Simulation summary

compound	case	method	remark	¹⁹F hyperfine A-tensor eigenvalue with the smallest absolute value [MHz]	intermediate-magnitude principal value of the ¹⁹F hyperfine tensor [MHz]	¹⁹F hyperfine A-tensor eigenvalue with the largest absolute value [MHz]	core spin-polarization component of the ¹⁹F isotropic HFCC [MHz]
4H-SiC	F_i-Mg_Si complex, 4H polytype, charge 0, spin 1/2, on the quasi-cubic site of Si, about Cs symmetry, nucleus: F with 1 C at 1.44 Å and 1 Mg at 1.79 Å, part of the defect, 2.38 Å from the atom with the most spin	HSE06 hybrid DFT	in a test radical the isotropic part was over 25% off the all-electron value	169	173	257	-15.1
rock-salt MgO	Ga_Mg-F_O complex, charge +1, spin 1/2, about C4v symmetry, nucleus: F with 5 Mg at 1.95 to 2.21 Å, part of the defect, 2.55 Å from the atom with the most spin	HSE06 hybrid DFT	this charge is never the stable one; in a test radical the isotropic part was over 25% off the all-electron value	947	947	1175	-30.6
rutile TiO2	Mg_Ti-F_O complex, charge 0, spin 1/2, about C1 symmetry, nucleus: F with 1 Mg at 2.01 Å and 2 Ti at 2.09 to 2.11 Å, part of the defect, 2.6 Å from the atom with the most spin	HSE06 hybrid DFT	this charge is never the stable one; in a test radical the isotropic part was over 25% off the all-electron value	-6.18	-9.63	-13.2	0.33
theta-Al2O3	F_O-F_O complex, charge +1, spin 1/2, on the O site with 3 Al at a mean 1.83 Å and the O site with 3 Al at a mean 1.79 Å, about C1 symmetry, nucleus: F with 3 Al at 1.85 to 2.12 Å, part of the defect, 1.85 Å from the atom with the most spin	HSE06 hybrid DFT	this charge is never the stable one; in a test radical the isotropic part was over 25% off the all-electron value	672	676	837	-21.7